DFT results

Calculations on UCuP2 (P4/nmm) with DFT-PBEsol yield an energy of formation of -0.63 eV per atom. Calculations on Ti2AgAu (P2/m) ((2+2) SL) with DFT-r2SCAN yield an energy of formation of -0.23 eV per atom. Calculations on NbPtSi (Pnma) with TM (remark: doubtful: it includes the strain energy of another functional's geometry) yield an energy of formation of -0.90 eV per atom. With PET-MAD-S 1.6+D3(BJ) (machine-learned potential), we obtain for Rb2Al2BiAsH2 (Pm) ((3+3) SL) an energy of formation of -0.45 eV per atom. With DFT-r2SCAN, we obtain for HfMn2Co2Zn (P-4m2) ((2+2) SL) (remark: doubtful) an energy of formation of -0.08 eV per atom. With DFT-PBEsol, we obtain for SrMg2Sn2 (I4/mmm) an energy of formation of -0.47 eV per atom. Calculations on MgFePd2 (Pmmm) with DFT (LDA) (remark: not the ground state) yield an energy of formation of -0.28 eV per atom. With DFT-HSE06, we obtain for FeCo4ZnGa2 (P4/mmm) (remark: doubtful: it includes the strain energy of another functional's geometry) an energy of formation of -0.13 eV per atom.